Computed values

At the PBE+D3(BJ) level, Hf2SSe3 (space group P3m1) (-1.2% uniaxial strain along [11-20]) shows an energy relative to the unstrained cell of 1.350 meV/atom and a uniaxial stress, positive in tension of -1.491 GPa.
At the MACE-MPA-0 (machine-learned potential) level, In$_3$Ga$_2$Sb$_5$ (space group R3m, rhombohedral) (-3% biaxial strain in the (0001) plane) shows an energy relative to the unstrained cell of 17.95 meV/atom and a mean in-plane stress, positive in tension of -2.926 GPa.
According to PET-MAD-S 1.6 (machine-learned potential), Ge$_3$Si (space group P6$_3$mc, hexagonal) (+4.5% shear strain between [0001] and [1-100]) has an energy relative to the unstrained cell of 4.919 meV/atom and a shear stress of 1.645 GPa.
At the rev-vdW-DF2 level, W2NCl8 (space group P-1) (+2% biaxial strain in the (001) plane, other dimensions held) shows an energy relative to the unstrained cell of 0.817 meV/atom and a mean in-plane stress, positive in tension of 0.449 GPa.
According to PET-MAD-S 1.6+D3(BJ) (machine-learned potential), Y$_2$TaNbO$_8$ (space group C222, orthorhombic) (+2.4% uniaxial strain along [001], other dimensions held) has an energy relative to the unstrained cell of 5.832 meV/atom and a uniaxial stress, positive in tension of 5.389 GPa.
According to DFT-PBEsol, InSc$_2$AlO$_6$ (space group R3, rhombohedral) (+1.5% biaxial strain in the (0001) plane, other dimensions held) (remark: doubtful: it includes the strain energy of another functional's geometry) has an energy relative to the unstrained cell of -4.193 meV/atom.
According to PET-OMat-S (machine-learned potential), VNbO4 (space group Cmmm) (-1% biaxial strain in the (100) plane) has an energy relative to the unstrained cell of 3.400 meV/atom and a mean in-plane stress, positive in tension of -4.877 GPa.
At the PET-OMat-S (machine-learned potential) level, KCs$_3$BrICl$_2$ (space group P4/mmm, tetragonal) (+3% shear strain between [001] and [100]) shows an energy relative to the unstrained cell of 0.474 meV/atom and a shear stress of 0.109 GPa.
According to rigid-ion Morse (force field), MgZn$_2$O$_3$ (space group Cmc2$_1$, orthorhombic) (+1.5% biaxial strain in the (001) plane) has an energy relative to the unstrained cell of 2.397 meV/atom and a mean in-plane stress, positive in tension of 2.046 GPa.
At the DFT-r2SCAN level, delafossite CuAlO2 (space group R-3m) (+0.8% biaxial strain in the (0001) plane) shows an energy relative to the unstrained cell of 1.099 meV/atom and a mean in-plane stress, positive in tension of 2.896 GPa.
At the PET-OMat-S (machine-learned potential) level, Pd$_2$GeSi (space group P2$_1$, monoclinic) (+2.4% biaxial strain in the (001) plane) shows an energy relative to the unstrained cell of 5.112 meV/atom and a mean in-plane stress, positive in tension of 2.299 GPa.
At the EAM (force field) level, Fe$_5$Co$_6$Pt$_2$Ni (space group P4mm, tetragonal) (-1.5% uniaxial strain along [110]) shows an energy relative to the unstrained cell of 1.639 meV/atom and a uniaxial stress, positive in tension of -3.025 GPa.
According to DFT-PBEsol, Ba$_2$BiTaO$_6$ (space group R-3, rhombohedral) (+2.4% biaxial strain in the (10-10) plane) (remark: doubtful: the cells may differ in a second way, such as a distortion that only some of them made, so their differences needn't come from the stated change) has an energy relative to the unstrained cell of 6.140 meV/atom and a mean in-plane stress, positive in tension of 3.822 GPa.
According to PET-OMAD-S (machine-learned potential), WZ indium arsenide (+1% uniaxial strain along [1-100]) has an energy relative to the unstrained cell of 0.551 meV/atom and a uniaxial stress, positive in tension of 0.627 GPa.
According to PET-OMAD-S (machine-learned potential), HfTiZr$_2$O$_8$ (space group P-42m, tetragonal) (-2% uniaxial strain along [001]) has an energy relative to the unstrained cell of 4.131 meV/atom and a uniaxial stress, positive in tension of -6.319 GPa.
At the DFT-PBEsol level, AgIn (space group R-3m, rhombohedral) (+1% biaxial strain in the (0001) plane) (remark: doubtful) shows an energy relative to the unstrained cell of 1.186 meV/atom.